{"compound": "rutile GeO2", "space_group": "#136", "system": "ruthenium on the germanium site, charge 0, spin 1, about D2h symmetry, nucleus: Ru with 6 O at 1.95 Å, part of the defect and with the most spin", "method": "r2SCAN on HSE06 geometries", "remark": "not checked against measurements", "e²Qq/h for ¹⁰¹Ru [MHz]": 204}